Computed values

Task: estimate the r2SCAN result for an O atom (bonded to 2 In, 1 Ga and 1 Zn; 3.34 Å from the defect) at interstitial H (charge -1; as H on metal; nearest metals Ga at 1.6 Å, Zn at 1.7 Å, In at 2.9 Å, Zn at 3.0 Å and Zn at 3.5 Å) in amorphous InGaZnO₄ (remark: such values missed their lab check; a learned potential made the glass; usually not the lowest form at this charge; includes a lasting rearrangement of the glass).
Answer: C_Q(¹⁷O) 1.42 MHz and asymmetry parameter η of the electric field gradient tensor 0.34